At the TASK level, MgHgS2 (space group Pmc21) shows a theoretical band gap of 2.41 eV.
At the hybrid DFT (HSE06) level, GdNiAl (space group No. 189) shows a density of states within about 0.4 eV of the Fermi level of 0.523 states/eV per atom, a spin polarisation near the Fermi level of 4.79 % and a largest spin moment on one atom of 7.155 μB.
According to hybrid DFT (HSE06), the (110) surface of HfZrAg (space group No. 107) (11.3 Å thick) has a theoretical band gap of 0.00 eV.
According to TASK, Sc₄RhPd₃ (space group No. 123) has a density of states within about 0.4 eV of the Fermi level of 0.557 states/eV per atom.